According to HSE06 on r2SCAN+rVV10 geometries, antipolar orthorhombic Pbca Hf0.5Zr0.5O2 with a lutetium cation fraction of 6.25% and a compensating oxygen-vacancy concentration of 1.56% of O sites (clamped to the polar phase's (111) plane at -2% biaxial strain, in its own lowest orientation, one quasi-random Hf15Zr15Lu2O63 cell) (remark: not checked against measurements) has an energy relative to the polar Pca21 film of -8.9 meV per formula unit. At the r2SCAN+rVV10 level, Y,Ta co-doped antipolar orthorhombic Pbca HfO2 with 6.25% Y and 6.25% Ta on the cation sites (clamped to the polar phase's (001) plane at -2% biaxial strain, in its own lowest orientation, one quasi-random Hf28Y2Ta2O64 cell) (remark: not checked against measurements) shows an energy relative to the polar Pca21 film of -49.4 meV per formula unit. According to r2SCAN+rVV10, polar orthorhombic Hf0.5Zr0.5O2 (space group 29) with cation-site Sc at 12.5% and compensating O vacancies on 3.12% of the O sublattice (clamped to the polar phase's (111) plane at 0% biaxial strain, in its own lowest orientation, one quasi-random Hf14Zr14Sc4O62 cell) (remark: not checked against measurements) has an energy relative to the polar Pca21 film of 0.0 meV per formula unit. At the r2SCAN+rVV10 level, tetragonal (P42/nmc) HfO2 with Ti on 12.5% of the cation sites (clamped to the polar phase's (111) plane at 0% biaxial strain, in its own lowest orientation, one quasi-random Hf28Ti4O64 cell) (remark: this method missed its lab check; the tetragonal cell is distorted, and is tetragonal only on average) shows an energy relative to the polar Pca21 film of 33.0 meV per formula unit. According to r²SCAN, polar orthorhombic (Pca21) Hf0.5Zr0.5O2 (clamped to the polar phase's (011) plane at -1% biaxial strain, in its own lowest orientation, one quasi-random Hf16Zr16O64 cell) (remark: not checked against measurements) has an energy relative to the polar Pca21 film of 0.0 meV per formula unit. According to GGA-PBEsol, polar orthorhombic HfO2 (space group 29) with cation-site In at 6.25% and compensating O vacancies on 1.56% of the O sublattice (clamped to the polar phase's (001) plane at -2% biaxial strain, in its own lowest orientation, one quasi-random Hf30In2O63 cell) (remark: not checked against measurements) has an energy relative to the polar Pca21 film of -24.4 meV per formula unit. At the HSE06 on r2SCAN+rVV10 geometries level, antipolar orthorhombic (Pbca) HfO2 with Sc on 6.25% of the cation sites and compensating vacancies on 1.56% of the O sites (clamped to the polar phase's (001) plane at +3% biaxial strain, in its own lowest orientation, one quasi-random Hf30Sc2O63 cell) (remark: not checked against measurements) shows an energy relative to the polar Pca21 film of -16.8 meV per formula unit. According to DFT-LDA, antipolar orthorhombic Pbca Hf0.5Zr0.5O2 with a gallium cation fraction of 12.5% and a compensating oxygen-vacancy concentration of 3.12% of O sites (clamped to the polar phase's (111) plane at 0% biaxial strain, in its own lowest orientation, one quasi-random Hf14Zr14Ga4O62 cell) (remark: not checked against measurements) has an energy relative to the polar Pca21 film of 16.8 meV per formula unit. At the DFT-LDA level, tetragonal (P42/nmc) Hf0.5Zr0.5O2 with uncompensated vacancies on 1.56% of the O sites (clamped to the polar phase's (111) plane at -2% biaxial strain, in its own lowest orientation, one quasi-random Hf16Zr16O63 cell) (remark: the same calculation in r2SCAN+rVV10 missed its lab check; the tetragonal cell is distorted, and is tetragonal only on average) shows an energy relative to the polar Pca21 film of 24.4 meV per formula unit.